DFT results

Lu2MoO6 (I-42m) | PET-OMat-S (machine-learned potential) | elastic stiffness c44 48.98 GPa | isotropic Poisson ratio (VRH) 0.326 | longitudinal acoustic velocity (polycrystalline average) 5.248 km s⁻¹ | vt (polycrystal) 2.667 km s⁻¹ | Debye temperature from elastic wave velocities 373.3 K
AuRb3I2 (I4/mmm) | HSE | theoretical min. direct gap 3.510 eV | GH 4.97 GPa | VRH-averaged elastic modulus E 12.70 GPa | elastic stiffness c11 15.90 GPa | elastic stiffness c12 9.91 GPa | elastic stiffness c13 3.02 GPa